Compound; Symmetry; Case; Theory; Remark; Result
gaseous Te(OiPr)2; -; name: diisopropoxotellurium; binary-encounter-Bethe (BEB) theory on G0W0 levels//ωB97X-D3(BJ); not checked against measurements; "electron-impact ionization rate constant (Maxwellian EEDF, Te = 2 eV) 9.4e-16 m³/s; electron-impact ionization rate constant (Maxwellian EEDF, Te = 3 eV) 6.4e-15 m³/s; electron-impact ionization rate constant (Maxwellian EEDF, Te = 5 eV) 3.8e-14 m³/s; electron-impact ionization rate constant (Maxwellian EEDF, Te = 10 eV) 1.9e-13 m³/s"
baddeleyite-type hafnium oxide; -; substitutional N impurity at the O site paired with a substitutional Sn impurity at the Hf site, charge 0, spin 1/2, on the O site with 3 Hf at a mean 2.08 Å, about C1 symmetry, nucleus: O with 4 Hf at 2.14 to 2.25 Å, 3.0 Å from the atom with the most spin; HSE06; this charge is never the stable one; "principal component of A(¹⁷O) with the smallest absolute value -2.16 MHz; ¹⁷O principal hyperfine coupling constant (middle by magnitude) -2.20 MHz; ¹⁷O principal hyperfine coupling constant (largest in magnitude) -8.75 MHz; core spin-polarisation contribution to A_iso(¹⁷O) 1.53 MHz"
GaMe3 adsorbed on bare amorphous Al2O3; -; coverage 0.90 per nm², intact; r²SCAN+rVV10; "partly dissociated, with a bond stretched by over 18%; one small patch, and a learned potential made the glass; at best metastable, as a reacted form is lower in r2SCAN+rVV10"; "surface deformation energy 0.90 eV; E(adsorbate in adsorbed geometry) − E(relaxed free adsorbate) 1.92 eV; interaction energy between the deformed adsorbate and the deformed surface -4.73 eV; non-local dispersion part of the adsorption energy -0.28 eV"
beta-gallium oxide; C2/m, no. 12; substitutional Li impurity at the Ga site paired with a substitutional Si impurity at the Ga site, charge 0, spin 1/2, on the Ga site with 4 O at a mean 1.84 Å and the Ga site with 4 O at a mean 1.84 Å, about C1 symmetry, nucleus: Ga with 6 O at 1.93 to 2.08 Å, 2.01 Å from the atom with the most spin; PBEsol on HSE06 geometries; -; "⁶⁹Ga quadrupole coupling constant 10.8 MHz; Voronoi spin population of the atom -0.005 electrons"
4H-silicon carbide; P6₃mc, no. 186; Pt interstitial, 4H polytype, charge -2; r2SCAN; -; "mean Bader charge on the 2 C atoms in the higher-valued of 2 groups at 3.3 Å from the defect centre -2.73 e; Bader charge of one Si atom 3.4 Å from the defect center 2.68 e; Bader charge of one Si atom 3.5 Å from the defect center 2.76 e; Bader charge of one C atom 4.7 Å from the defect center -2.71 e"
initially bare ZrN(100), after adsorbing 7.2 I per nm²; -; 0.84 nm² cell; r²SCAN+rVV10; from a provisional projection; "mean ICOHP of the intact Zr–N back bonds before modification, for surface Zr bonded to 1 I of the added atoms -3.69 eV; ⟨ICOHP⟩ of intact Zr–N backbonds, after modification, surface Zr with 1 added I -3.41 eV"
the gas-phase ligand exchange ReCl5 + AlI3 → ReCl4I + AlClI2; -; -; ωB97X-D3(BJ); -; "molar reaction entropy ΔrS at T = 298 K and p = 1 bar 19.0 J/(mol K); change in zero-point energy on reaction -0.3 kJ/mol"
(100)-oriented Si₀.₅Ge₀.₅ with a 2×1 surface whose dimer atoms each carry one Cl; -; etch step (*Ge)2(*GeCl)SiCl + H(g) → (*Ge)2SiHCl + *GeCl• (H• breaking the Si-Ge dimer bond, from the Si side), at a site with one Si that starts bonded to Cl at 2.04, Ge at 2.38, Ge at 2.39 and Ge at 2.46 Å, whose 2.46 Å bond breaks, 1.22 nm² cell; HSE06-D3(BJ)//r²SCAN+rVV10; "its k-points omit Γ, so the gap may be too wide; one random arrangement of the alloy"; "computed gap between the highest occupied and lowest unoccupied levels of the thin slab before reaction, including surface states 1.89 eV; position of the slab's highest filled level prior to reaction, with the vacuum level set to zero -6.59 eV; LUMO level of the slab before the etch step (E_vac = 0) -4.69 eV; computed E_gap (thin slab, incl. surface states, products adsorbed) 1.35 eV"
molybdenum; Im-3m, no. 229; ordered alloy with phosphorus at a site fraction x = 1/16 on the molybdenum sublattice, neutral Mo15P cell of symmetry Pm-3m, in tension along [100], other stresses relaxed; r2SCAN; -; "length of the most stretched Mo–Mo bond at 12.5% tensile strain 3.554 Å; length of the most stretched Mo–Mo bond at 15% tensile strain 3.659 Å"
β-Si₃N₄(0001) with 6.0 NH₂/nm² and 6.0 NH/nm²; -; "band of the rock of CH3 bonded to N (the 2nd highest in wavenumber of 3 such; one mode per cell) at the reacting site after the step N-H* + Mo(NtBu)2(NMe2)2 → N-Mo(NtBu)2(NMe2)* + HNMe2, 1.5 nm² cell"; PBEsol; "not checked against measurements; the product may have lower forms"; per-cell infrared absorption intensity for light polarized normal to the surface 0.3 km/mol
cuprous oxide; Pn-3m, no. 224; substitutional Zn impurity at the Cu site, charge -1; r2SCAN; -; "Bader charge of one O atom 3.4 Å from the defect center -1.10 e; mean Bader charge on 2 Cu atoms at 3.5 Å from the defect centre 0.54 e; Bader charge of one Cu atom 3.8 Å from the defect center 0.55 e"
O vacancy plus F close to the interface between monoclinic-phase HfO₂(001) and amorphous SiO₂; -; 0.7 Å into the monoclinic HfO2 from interface 1; HSE06; "one site in one model; its rebonding leaves an atom further out short of a bond; not checked against measurements"; binding energy (positive if bound) relative to interstitial F 3.4 Å into the monoclinic HfO2 (Fermi level at the CBM of monoclinic HfO2) 2.32 eV
an O vacancy near the interface of Si4O5N2 on Si(001); -; 4.7 Å into the amorphous Si4O5N2 from interface 1, total charge 0, reaction: among the atoms of Si-Si + HF, a step that breaks F-H and forms Si-H and Si-F; RPBE; "one path at one site in one model; a more direct path may be much lower; may include a change elsewhere in the stack; the products have a lower arrangement; no saddle lies above both ends; not checked against measurements"; activation energy for the reverse reaction, Ea,r 3.53 eV
OH2 on Se's site in free-standing monolayer 2H-WSe2; -; -; HSE06; "the same atoms are lower as another defect; such values missed their lab check"; "transition level ε(+/0) measured from the VBM 0.41 eV; transition level ε(+/0) measured down from the CBM 1.67 eV; ε(+1/0) − E_vac -5.07 eV"
zinc orthostannate; P4₁22, no. 91; Ag interstitial; r2SCAN; -; "QTAIM charge of the Ag atom with the defect in the +2 charge state 0.90 e; QTAIM charge of the Ag atom with the defect in the +1 charge state 0.60 e"
tetragonal (P42/nmc) Hf0.5Zr0.5O2 with Ho on 12.5% of the cation sites and compensating vacancies on 3.12% of the O sites; -; stress-free, one quasi-random Hf14Zr14Ho4O62 cell; PBEsol; "not checked against measurements; the tetragonal cell is distorted, and is tetragonal only on average"; mean high-frequency relative permittivity 5.23
Mg₃CdTe₄; P-43m, no. 215; substitutional As impurity at the Mg site, an ordered alloy; r²SCAN+rVV10 with HSE06 band edges; -; "ZPL position for hole capture by a center of charge 0 1.66 eV; dFC (hole capture, initial charge state 0) 0.84 eV; mean phonon energy ħω for hole capture at q = 0 15 meV; Huang–Rhys factor (lower bound) for hole capture in the 0 charge state 56.3; classical energy barrier for hole capture by multiphonon emission at charge 0 0.20 eV; emission linewidth at 300 K for hole capture by the 0 charge state 0.50 eV"
Ru₇₂Al₁₈O₁₀ (amorphous); -; melt-quenched; PBEsol; "its elements have begun to separate, so it may depend on the cell's size; a learned potential made the glass"; density 9.86 g cm⁻³
HZO; Pc, no. 7; substitutional F impurity at the O site paired with a substitutional Y impurity at the Hf site, polar orthorhombic phase, Hf and Zr in alternate (001) planes, charge -1, spin 1/2, on the O site with 1 Hf and 2 Zr at a mean 2.11 Å, about C1 symmetry, nucleus: Zr with 6 O at 2.11 to 2.39 Å and 1 F at 2.18 Å, with the most spin; HSE06; this charge is never the stable one; "Voronoi spin population of the atom 0.440 electrons; local s-channel spin population (PAW-sphere projection) 0.036 electrons; integrated p spin density inside the atomic PAW sphere -0.001 electrons; d contribution to the site's PAW-sphere spin magnetisation 0.331 electrons; f component of the site's PAW-sphere spin magnetisation 0.001 electrons"
a-Ga-Zn-O (cation ratio Ga:Zn = 2:1); -; "Zn atom (neighbours O at 2.03, 2.03, 2.05, 2.06 and 2.11 Å; nearest metal Ga at 2.77 Å; 2.63 Å from the defect) at interstitial H (charge +1; as a hydroxyl; nearest metals Ga at 2.4 Å, Zn at 2.5 Å, Zn at 2.6 Å, Ga at 2.7 Å and Ga at 3.0 Å)"; r2SCAN; "such values missed their lab check; a learned potential made the glass; includes a lasting rearrangement of the glass"; "⁶⁷Zn NMR quadrupolar coupling parameter C_Q 21.4 MHz; asymmetry parameter η of the electric field gradient tensor 0.32"
Ag(111) surface, no adsorbates or surface termination groups; -; reaction H2O → OH* + H* (dissociative adsorption), 1.15 nm² cell; transition-state theory on rev-vdW-DF2//r²SCAN+rVV10; r2SCAN+rVV10 missed its lab check on barriers; "log10 k (s⁻¹) for barrier crossing from the adsorbed state, 300 °C -1.3; log10 k (s⁻¹) for barrier crossing from the adsorbed state, 400 °C 0.6"
non-crystalline Hf₂Si₂O₅N₂; -; reaction Hf-O + H2 → Hf-H + H-O of one molecule with one Hf-O bond, at one 2.33 Å bond picked as typical, with the attacked Hf bonded to 5 O and 2 N, and the leaving O to 1 Si and 2 Hf at angles of 87° and 108° to the bond; PBE0-D3(BJ) on r²SCAN+rVV10 geometries; "not checked against measurements; a learned potential made the glass; the search is unsure in glasses with a metal"; encounter complex energy relative to the infinitely separated molecule and glass 0.23 eV
zirconium silicate; I4₁/amd, no. 141; substitutional Cu impurity at the Si site; DD-RSH-CAM; "less sure for a partly filled d or f shell; this method missed its lab check"; "transition level ε(+/0) measured from the VBM 1.82 eV; transition level ε(+/0) measured down from the CBM 6.18 eV; transition level ε(0/-) measured from the VBM 2.43 eV; transition level ε(0/-) measured down from the CBM 5.57 eV; transition level ε(-/2-) measured from the VBM 3.09 eV; transition level ε(-/2-) measured down from the CBM 4.91 eV"
Al₃Ir; P6₃/mmc, no. 194; freestanding nanowire (growth direction [0001], diameter 0.63 nm), 16 atoms per repeat, as Al12Ir4, 300 K, current along the wire; r2SCAN; "not checked against measurements; partly reconstructed from the ideal cut; gapped, so only thermal carriers conduct and the value is very unsure; another spin state competes"; "G_ball 0.944 G₀; ballistic conductance per unit cross-sectional area 0.232 ×10¹⁵ S/m²; ballistic conductance per area normalized to the bulk value 0.696; conductivity normalised by its bulk value at the same constant τ 0.443"